First-principles data

1. In2Ga2SeTe3 (Pmm2), at 4.5 GPa: PBEsol maximum first-shell Ga–neighbour separation r_max 2.914 Å, volumetric strain -6.843 %
2. ScTaO4 (scandium tantalate) (P-4m2, #115), on the lattice of YTaO4: GW (G0W0 from PBE) calculated band gap Eg 3.81 eV
3. AlNbO4 (aluminum niobate) (Pnc2, #30): HSE03 calculated smallest direct gap 4.607 eV
4. ordered Ge0.2Si0.8C (I-4m2, #119): r²SCAN average volume per atom 10.6 Å3/atom
5. Hf3Nb2N5 (R-3m, #166): LDA calculated band gap Eg 0.00 eV
6. ordered Zr0.5Ti4.5Ge3 (Amm2, #38), +1.6% biaxial strain in the (010) plane: r²SCAN average volume per atom 16.8 Å3/atom
7. tetragonal zirconium oxysulfide, +2% uniaxial strain along [110]: PBEsol cell length a 3.598 Å, c-axis lattice parameter 6.292 Å, crystallographic density Dx 5.681 g cm⁻³, ⟨dNN⟩ 2.357 Å, minimum first-shell distance around S 2.706 Å, maximum first-shell S–neighbour separation r_max 3.027 Å [measured: unstrained ZrOS (cubic, P213): density 4.87 g/cm³]
8. Pd3Ru3GeSi2 (P-6): MACE-MPA-0 (machine-learned potential) lowest optical-branch frequency at the BZ center (negative for an imaginary mode) 75.72 cm⁻¹
9. ordered Hf0.5Ti0.5Ge (Amm2, #38), +3% shear strain between [001] and [100]: PBEsol ⟨dNN⟩ 2.632 Å, minimum first-shell distance around Ti 2.598 Å, maximum first-shell Ti–neighbour separation r_max 3.107 Å
10. ordered WS1.75Se0.25 (Pm, #6), -0.5% uniaxial strain along [010]: PBE+D3(BJ) direction-averaged hole mass mh (harmonic mean) 0.666 m_0, ΔE vs. the undeformed cell 0.374 meV per atom, σ_uniaxial (tensile > 0) -1.202 GPa
11. Cd2SSe (P3m1): PBEsol calculated band gap Eg 0.58 eV
12. HfMoC (P3m1, #156): PET-OMAD-S (machine-learned potential) lowest optical-branch frequency at the BZ center (negative for an imaginary mode) 130.6 cm⁻¹
13. TiSnO4 (Cmmm, #65): HSE06 calculated band gap Eg 3.33 eV
14. La2TiBiO6 (R3), at 2 GPa: PBE (remark: doubtful: the run may have ended in a false, metastable or unconverged electronic or spin state) magnetic moment 0.00 μ_B/atom
15. WMoSSe3 (Cm, #8), +3.6% shear strain between [010] and [100]: PBE+D3(BJ) lowest optical-branch frequency at the BZ center (negative for an imaginary mode) 107.3 cm⁻¹
16. HfSeTe, isolated sheet, +6% biaxial strain in its plane: PBEsol (remark: doubtful) electron affinity χ 4.66 eV